Crystal	Case	Theory	Remark	Log10 of the uptake rate on Ru(0001) over that on dried SiO2 (150 °C)
bare Ru(0001) versus dried amorphous SiO2, with strained, exposed Si and 1.4 free OH per nm²	initial uptake of tricarbonyl(trimethylenemethane)ruthenium after the inhibitor aniline (100 Pa; a layer with a one-molecule gap in each cell wherever it stays), P_prec = 10 Pa	transition-state theory on rev-vdW-DF2//r²SCAN+rVV10 (no better than guessing on published processes)	this method missed its lab check on sticking probabilities; first steps on ideal surfaces, not a film's selectivity; one patch of a glass that a learned potential made; the slab has a lower form; this approach missed its lab check on selectivity; uptake on Ru(0001) may be too high	11.3